{"formula": "cubic CsRbSnI6", "sg": "F-43m, cubic", "xc": "DFT-HSE06", "remark": "doubtful: it includes the strain energy of another functional's geometry", "energy relative to the composition-weighted average of Cs2SnI6 and Rb2SnI6 in their Fm-3m forms [meV/atom]": 0.295}